First-principles data

Compound; Space group; System; Theory; Remark; Result
amorphous Ta2O5 surface bearing 4.7 OH groups per nm²; -; reaction O-H* + MoF6 → O-MoF5* + HF, 1.27 nm² cell; rev-vdW-DF2//r²SCAN+rVV10; "r2SCAN+rVV10 missed its lab check on barriers; a lower path may exist; a proton moves first, over the path's highest saddle; one patch of a glass that a learned potential made; the slab has a lower form"; transition-state energy of a proton's move on adsorption (relative to the separated reactants) -0.60 eV
C6* chain cleavage to CCCCC* and C* on Ru(10-15); -; chain-C6: a chain of bare carbon atoms; RPBE//rev-vdW-DF2; not checked against measurements; reaction energy (each species adsorbed separately) -0.04 eV
LuNi2Si2; I4/mmm; (110) top surface, current in that plane and perpendicular to [1-11], single crystal with fully diffuse surfaces; r²SCAN + a Boltzmann size-effect model; "not checked against measurements; its bulk resistivity comes from a calculation that missed its lab check"; "thin-film resistivity at 295 K (5 nm thick) 26.6 μΩ cm; thin-film resistivity at 295 K (10 nm thick) 22.5 μΩ cm; thin-film resistivity at 295 K (20 nm thick) 20.3 μΩ cm"
amorphous In-Ga-Zn oxide (In:Ga:Zn = 1:3:6); -; "Zn atom (bonded to 4 O; 2.23 Å from the defect) at an O vacancy (charge +2; the missing O was bonded to 1 In and 3 Zn; nearest metals Zn at 2.2 Å, In at 2.4 Å, Zn at 2.8 Å, Ga at 3.0 Å and Zn at 3.0 Å)"; r2SCAN meta-GGA; "not checked against measurements; a learned potential made the glass; without the cell's charged background, about 0.2 eV higher per unit of positive charge; with the core hole its sign may differ"; "initial-state Zn 1s binding-energy shift (relative to its element's mean in the defect-free film) -0.08 eV; initial-state Zn 1s binding-energy shift (relative to the same atom without the defect) -0.14 eV"
silicon-I; -; Mn on a lattice site, charge +1, spin 1, about Td symmetry, nucleus: Si with 4 Si at 2.36 Å, 7.69 Å from the atom with the most spin, mean of 12 alike; DD-PBE0 on HSE06 geometries; may be spin-contaminated; net spin on the atom (in its Voronoi cell) -0.009 electrons
hexafluorobutadiene adsorbed on a free sheet of graphene; -; coverage 0.77 per nm², intact; r²SCAN+rVV10; -; "deformation energy of the surface 0.00 eV; deformation energy of the adsorbate 0.06 eV; interaction energy of the deformed adsorbate and surface -0.55 eV; nonlocal dispersion term of the adsorption energy -0.35 eV"
a-In–Ga–Zn–O with cation ratio In:Ga:Zn = 2:1:2; -; "O atom (bonded to 2 Ga and 2 Zn; to 2 Ga and 1 Zn without the defect; 3.02 Å from the defect) at interstitial H (charge -1; as a hydroxyl; nearest metals Ga at 2.4 Å, Zn at 2.4 Å, Zn at 2.6 Å, Zn at 2.7 Å and Zn at 2.9 Å)"; r2SCAN meta-GGA; "not checked against measurements; a learned potential made the glass; metals trap two of the electrons, and in HSE06 such forms are almost never as stable as charge +1; includes a lasting rearrangement of the glass; without the cell's charged background, about 0.2 eV higher per unit of positive charge; with the core hole its sign may differ"; "initial-state O 1s binding-energy shift (relative to its element's mean in the defect-free film) 0.03 eV; initial-state O 1s binding-energy shift (relative to the same atom without the defect) 0.12 eV"
the aqueous oxidation of the Ga-As bond of GaCl2(H2O)-AsH2 (a cluster model of GaAs) by Br2; -; 3 further explicit waters, etchant at 1 mol/L, multistep oxidation; LC-ωPBE-D3(BJ)/SMD//B3LYP-D4; "this method missed its lab check; includes the metal's uptake of water; the metal may hold too few waters"; "Gibbs energy of the reactant complex relative to the separated reactants (25 °C) 0.6 kJ/mol; Gibbs energy of the first transition state relative to the separated reactants (As-Br forms and Br-Br breaks, 25 °C) 0.9 kJ/mol; Gibbs energy of the first intermediate relative to the separated reactants (with the bond whole and no new group other than water on the metal after the oxidant has split, 25 °C) -141.2 kJ/mol; Gibbs energy of the second transition state relative to the separated reactants (As-O forms, As-Br breaks and H transfer, 25 °C) -23.0 kJ/mol; Gibbs energy of the second intermediate relative to the separated reactants (with the bond whole and no new group other than water on the metal after the oxidant has split, 25 °C) -145.3 kJ/mol; Gibbs energy of the third intermediate relative to the separated reactants (with the bond whole and no new group other than water on the metal after the oxidant has split, 25 °C) -148.3 kJ/mol"
stack of orthorhombic Hf0.5Zr0.5O2 between W(001) electrodes with 6.0 more O per nm²; -; -; r2SCAN meta-GGA; one small model of the interface; number of Bader electrons gained by the electrode per interface area -7.37 per nm²
isolated neutral B–P atom pair; -; lowest electronic state found, relative to the separate atoms; scalar-relativistic PBE0; not checked against measurements; "interaction energy (0.3 Å apart) 836.7 eV; interaction energy (0.35 Å apart) 586.5 eV; interaction energy (0.4 Å apart) 418.5 eV; interaction energy (0.45 Å apart) 304.3 eV; interaction energy (0.5 Å apart) 225.5 eV; interaction energy (0.6 Å apart) 131.4 eV"
the reaction CF3* → CF2* + F* on W(110); -; -; harmonic transition-state theory on r²SCAN+rVV10//rev-vdW-DF2; "the same calculation in rev-vdW-DF2 missed its lab check on barriers; further bonds break past the saddle"; "log10 of the forward rate constant in s⁻¹ (200 °C) 12.0; log10 of the forward rate constant in s⁻¹ (300 °C) 12.1; log10 of the forward rate constant in s⁻¹ (400 °C) 12.2; log10 of the backward rate constant in s⁻¹ (300 °C, per site at unit coverages) 1.6"
Al(CH3)F2 adsorbed on Al/Co-terminated CoAl(110); -; -; detailed balance with unit sticking on RPBE//rev-vdW-DF2; "the same calculation in rev-vdW-DF2 missed its lab check on binding energies; some starts fell apart, so it may be short-lived"; "log10 of the desorption rate constant in s⁻¹ (200 °C) 8.1; log10 of the desorption rate constant in s⁻¹ (300 °C) 9.7; log10 of the desorption rate constant in s⁻¹ (400 °C) 10.8"
electron-impact ion-pair formation from gas-phase RhCl2(OH) giving RhCl(OH)⁺ and Cl⁻; -; -; B2GP-PLYP-D3(BJ)//ωB97X-D3(BJ); "not checked against measurements; a ground state's spin is unsure"; thermochemical threshold energy at 0 K 8.51 eV
hydrogenated amorphous silicon carbonitride (SiCN:H) with 39% H (modelled as Si36N22C28H54); -; reaction Si-CH3 + H2S → Si-SH + CH4 of one molecule with one Si-CH3 bond, at one 1.88 Å bond picked for a low transition state, with the attacked Si bonded to 1 N and 3 C, and the leaving C to 3 H and 1 Si at angles of 106°, 112° and 116° to the bond, with the molecule beside it, before it reacts; r²SCAN+rVV10; the glass is a bond-switching model; "distance from the attacked Si to the leaving C 1.88 Å; distance from the attacked Si to the molecule's S 5.58 Å; distance from the molecule's S to the transferred H 1.34 Å; distance from the leaving C to the transferred H 3.00 Å"
Si0.5Ge0.5(100)-(2×1) with the dangling bond of every dimer atom saturated by one H; -; "surface Si atom (bonded to H and 2 Ge, and to F of the adsorbate; 0.1 Å above the adsorbate-free surface's top heavy atom) beside reacted XeF2 (split into Xe (with no bond to the surface), F (on Si) and F (on Ge)), coverage 0.82 per nm²"; r²SCAN+rVV10; "one random arrangement of the alloy; other products may be lower"; "bond length Si-H 1.49 Å; shortest bond length Si-Ge 2.37 Å; longest bond length Si-Ge 2.38 Å; bond length Si-F (to the adsorbate) 1.61 Å"
wurtzite zinc oxide; P63mc; interstitial Mg, in the lowest form on its migration path; HSE06 hybrid DFT; "a rival form or path lies close; not checked against measurements"; "lowest principal value of the elastic dipole (positive if it expands the crystal) (charge +2, Fermi level at the valence band top) 7.0 eV; middle principal value of the elastic dipole (positive if it expands the crystal) (charge +2, Fermi level at the valence band top) 12.3 eV; highest principal value of the elastic dipole (positive if it expands the crystal) (charge +2, Fermi level at the valence band top) 12.3 eV"